First-principles data

S occupying Al sites at the (211) twin boundary of θ-CuAl2, solute coverage of one atom per 0.74 nm² | r2SCAN (remark: not checked against measurements) | solute-induced change in the work of separation per solute atom in the Rice-Wang model, lowest-energy site on either fracture surface (negative = embrittling): -1.77 eV | areal change in separation energy caused by the solute, for the most favorable site on either fracture surface: -0.38 J/m² | surface segregation energy from a substitutional site in bulk CuAl2, solute at its most stable site on either fracture surface (negative if bound): -2.14 eV
OH-terminated α-cristobalite SiO2(101) (4.9 single silanols/nm²), etch step (*O)3Si(OH) + HF(g) + H2O(g) → (*O)2SiF(OH) + *OH + H2O(g) (HF breaking the Si-O back bond, with H2O as the proton's relay), surface unit cell of 1.63 nm² | r2SCAN+rVV10 (remark: not checked against measurements; a better way to the gas may need less) | desorption energy (E_des) of the gas-phase product: 0.51 eV